Simulation summary

According to v2-sregTM, D019 SnTi3 (-0.75% uniaxial strain along [0001]) (remark: doubtful: the average over energy may be far from the value at the Fermi level itself, and can even change the other way) has a near-Fermi-level density of states (DOS, window half-width ≈ 0.2 eV) of 1.073 states/eV per atom.
At the HSE06 level, trigonal BeCdHgSe3 [P3m1] (+0.5% biaxial strain in the (0001) plane) shows a theoretical lowest direct band-gap energy E_dir of 1.229 eV, a directional harmonic mean hole mass ⟨1/m_h*⟩⁻¹ of 0.264 mₑ, a strain energy E_s of 0.269 meV per atom and a direction-averaged in-plane stress σ_ip (positive for tension) of 0.424 GPa.
According to rVV10, monoclinic CH7N7O4 [Pc] (-1% biaxial strain in the (001) plane) (remark: doubtful) has a directional harmonic mean hole mass ⟨1/m_h*⟩⁻¹ of 4.145 mₑ.
At the MACE-MPA-0 (machine-learned potential) level, RuO2 [C2/m] (+1% biaxial strain in the (001) plane, other dimensions held) shows a strain energy E_s of 2.916 meV per atom and a direction-averaged in-plane stress σ_ip (positive for tension) of 3.995 GPa.
At the PBEsol level, orthorhombic CaCu3O4 [Cmmm] (-1% uniaxial strain along [010]) (remark: doubtful) shows a volume of 11.8 Å³/atom.
At the HISS level, Ti3V2N4 [C2/m] (at 12 GPa) shows a near-Fermi-level density of states (DOS, window half-width ≈ 0.2 eV) of 0.139 states/eV per atom.
At the HSE06 level, orthorhombic AlCu3Nb [Cmcm] (-1.5% uniaxial strain along [001]) shows a theoretical electronic band gap of 0.00 eV.
At the PBEsol level, rhombohedral Cd3PbTe4 [R3m] shows a volume of 36.9 Å³/atom.
According to v2-sregTM, trigonal C3SiTaV [P3m1] (+1% uniaxial strain along [1-100], other dimensions held) has a theoretical electronic band gap of 0.00 eV.
According to LAK, monoclinic AgAuO2Sr [C2/c] has a m_e* of 0.87 mₑ.
According to vdW-DF2, 1T-HfSe2 has a m_e* of 0.57 mₑ.
At the r2SCAN+D3(BJ) level, tetragonal AlLiSe4Zn2 [I-4] shows a volume of 22.3 Å³/atom.
According to HSE06, triclinic ordered Sn0.25Ge0.125Si0.625 [P1] has a volume of 23.8 Å³/atom.
At the LDA level, triclinic AgN4NaTa2 [P1] (at 2 GPa) shows a theoretical electronic band gap of 1.49 eV.
At the r2SCAN0 level, rhombohedral CdIn2O6Si [R3] (+4.5% uniaxial strain along [0001]) shows a theoretical lowest direct band-gap energy E_dir of 3.928 eV.
At the HSE06 level, rhombohedral F6FeK [R-3] (on the lattice of KOsF6) shows a directional harmonic mean hole mass ⟨1/m_h*⟩⁻¹ of 3.958 mₑ and a largest on-site spin moment of 2.793 μ_B.
According to PBEsol, tetragonal C4Cr5Nb3 [P4mm] (no spin) has a near-Fermi-level density of states (DOS, window half-width ≈ 0.4 eV) of 0.709 states/eV per atom and an energy relative to the FM-initialized state of 25.54 meV per Cr atom.
At the RS-DDH level, tetragonal B2PbS4 [I422] (on the lattice of PbB2Se4) shows a theoretical lowest direct band-gap energy E_dir of 3.210 eV.
According to WC, orthorhombic NiPtZn7 [Fmm2] (on the lattice of PtZn7Ag) has a near-Fermi-level density of states (DOS, window half-width ≈ 0.2 eV) of 0.325 states/eV per atom.
According to PET-OMat-S (machine-learned potential), trigonal Al3CoNi2 [P-3m1] has an enthalpy of formation of -0.62 eV per atom.
According to HSE06, tetragonal CuIrO4 [I41md] has a volume of 10.0 Å³/atom.
According to HSE06, hexagonal CInTiV [P63mc] has an enthalpy of formation of -0.64 eV per atom.
At the MACE-MPA-0 (machine-learned potential) level, NbMoPt6 [P4/mmm] shows a bulk modulus B of 262 GPa.
At the PBE level, LaNi9Si2 [I41/amd] shows a cell parameter a of 9.847 Å and a lattice constant c of 6.219 Å.
According to BLYP, ferroelectric orthorhombic O2Zr (+3% shear strain between [010] and [100]) has a directional harmonic mean hole mass ⟨1/m_h*⟩⁻¹ of 2.012 mₑ.
At the r2SCAN level, rhombohedral GeMgO3 [R3] (-3.6% biaxial strain in the (0001) plane, other dimensions held) shows a m_e* of 0.37 mₑ.
According to SOGGA, orthorhombic Co2NiPt [Amm2] (-4.5% biaxial strain in the (100) plane) has a largest on-site spin moment of 1.726 μ_B.
At the MACE-MPA-0+D3(BJ) (machine-learned potential) level, alpha-Bi2O5Se [Aem2] (+3.6% shear strain between [001] and [100]) shows a strain energy E_s of 1.830 meV per atom and a shear stress τ of 1.011 GPa.
According to r2SCAN, BaIn4Bi2 [C2/m] has a near-Fermi-level density of states (DOS, window half-width ≈ 0.2 eV) of 0.501 states/eV per atom.
At the MACE-MPA-0 (machine-learned potential) level, hexagonal GeIr3SiTi [P-6m2] shows a frequency of the lowest Γ-point optical mode (negative values denote imaginary frequencies) of -157.8 cm⁻¹.
According to r2SCAN, trigonal BiCl6KMn [P312] (no spin) has a volume of 28.7 Å³/atom.
According to MACE-MPA-0 (machine-learned potential), Cr2Fe3Co2 [Cm] (remark: doubtful: it relaxed to a cell whose proportions differ from the given one's by over 8%) has a volume of 11.5 Å³/atom.